First-principles data

| crystal | symmetry | system | method | calculated VBM–CBM gap [eV] | lab value |
|---|---|---|---|---|---|
| ZrO2 | Ccce | keeping the TiO2 lattice | GLLB-SC | 6.82 | unstrained ZrO2 (phase not stated): band gap = 5.8 eV |